Simulation summary

SevenNet-l3i5 (machine-learned potential) run on Ni2VSi3 (space group #115) finished: bulk modulus = 179 GPa
PET-OMAD-S (machine-learned potential) run on delta-InNi finished: bulk modulus = 126 GPa
LDA run on CsK2P (space group Fm-3m) finished: bulk modulus = 21 GPa
GGA-PBEsol run on GaZnBa (space group #194) finished: bulk modulus = 38 GPa
MACE-MPA-0 (machine-learned potential) run on ZnNi4Sb (space group #12) finished: bulk modulus = 148 GPa
SevenNet-0 (machine-learned potential) run on SrCaPt2Ga (space group Imm2) finished: bulk modulus = 74 GPa
PET-MAD-S 1.6 (machine-learned potential) run on Sn2CuAuPd (space group #156) finished: bulk modulus = 95 GPa
rev-vdW-DF2 run on Tl2ZnSiP4 (space group #121) finished: bulk modulus = 64 GPa
PET-OMAD-S (machine-learned potential) run on TiW3 (space group #123) finished: bulk modulus = 241 GPa
PET-OMAD-S+D3(BJ) (machine-learned potential) run on GaTlLi2Te4 (space group #82) finished: bulk modulus = 31 GPa
GGA-PBEsol run on InHf2N (space group #194) finished: bulk modulus = 157 GPa
MACE-MPA-0 (machine-learned potential) run on AlGa4Sb3As2 (space group #44) finished: bulk modulus = 52 GPa
GGA-PBEsol run on GaV2Ta (space group #123) finished: bulk modulus = 185 GPa
SevenNet-0+D3(BJ) (machine-learned potential) run on CdAg2SiSe2Te2 (space group #5) finished: bulk modulus = 35 GPa
MACE-MPA-0 (machine-learned potential) run on MoSc2C2 (space group #15) finished: bulk modulus = 147 GPa
MACE-MPA-0 (machine-learned potential) run on ZnCo (space group #221) finished: bulk modulus = 158 GPa
HSE run on RhGe2 (space group #225) finished: bulk modulus = 144 GPa
GGA-PBEsol run on In2Ti3 (space group #166) finished: bulk modulus = 109 GPa
vdW-DF3-opt1 run on AuScBa2O6 (space group #225) finished: bulk modulus = 151 GPa
PET-OMat-S (machine-learned potential) run on ordered ScSe0.5Te0.5 (space group #166) finished: bulk modulus = 70 GPa
MACE-MPA-0 (machine-learned potential) run on Ag6InSn (space group P-6m2) finished: bulk modulus = 64 GPa
GGA-PBEsol run on ordered LaSe0.75S0.25 (space group #221) finished: bulk modulus = 80 GPa
PET-OMat-S (machine-learned potential) run on Ga3AlAsBi3 (space group #25) finished: bulk modulus = 40 GPa
GGA-PBEsol run on RhIrZrMg (space group #216) finished: bulk modulus = 179 GPa